Computed values

* S at the asymmetric 70° grain boundary (10 -6 -4 1)/(8 -6 -2 -9) in hcp Ru, lowest arrangement found, 1.99 solute atoms per nm²: RPBE (remark: not checked against measurements; the solute changed the boundary's structure) segregation energy from its most stable site in bulk Ru (negative if bound) (mean per solute atom) -2.96 eV